LaAgSb2 (P4/nmm) | r2SCAN | magnetization M 0.00 μB/atom
Zr3O (R-3c) | PBEsol | heat of formation -1.48 eV atom⁻¹
Sc4O5 (I4/m) | r2SCAN | K0 171 GPa
ilmenite sodium bismuthate (R-3) | Boltzmann equation in r2SCAN | r2SCAN BTE coherent share of κ_lat at room temperature 3.95 % | κph anisotropy ratio (max/min, 300 K, r2SCAN-BTE) 2.70 | κ_lat along the lowest-conductivity axis (T = 300 K, BTE, r²SCAN) 2.41 W/mK | r2SCAN Boltzmann-equation mean phonon linewidth relative to frequency at room temperature 2.13 % | Tr(κL)/3 at room temperature from DFT (r2SCAN) and the Boltzmann transport equation 5.13 W/mK
orthorhombic zinc tin nitride (Pna2_1) | strained cells' stresses (r2SCAN) | longitudinal elastic modulus (AMSET input) 245 GPa
B4 zinc oxide | r2SCANh | high-frequency dielectric constant 3.91 | lowest zone-center optical phonon frequency 95 cm^-1 | max. Gamma-point phonon frequency (incl. LO/TO splitting) 587 cm^-1 [measured: electronic permittivity = 3.72 (wurtzite, low temperature)]
wolframite-type scandium niobate | r2SCAN+rVV10 | D_calc 4.84 g/cc | energy above the convex hull of competing phases -54 meV/atom | energy of cohesion 7.12 eV atom⁻¹
Pa3Al (I4/mmm) | isotropic Eliashberg theory in r2SCAN | Tc (iso. Eliashberg, r2SCAN) 0.2 K
podlesnoite (BaCa2(CO3)2F2) | HSE06, of the electrons alone, at long wavelengths | n_max − n_min 0.103 | real part of the refractive index 1.570 [measured: refractive index = 1.5 (podlesnoite, at 589 nm, least principal value)]
Bi2MnSe4 (C2/m) | r2SCAN | heat of formation -0.57 eV atom⁻¹
Ti2Nb3B6 (Cmmm) | PBEsol | electrical resistivity at 300 K 11.2 μΩ cm
BeSiSb2 (I-42d) | r2SCAN+rVV10 | κL along the highest-κ direction at room temperature (r2SCAN, BTE) 82.12 W/mK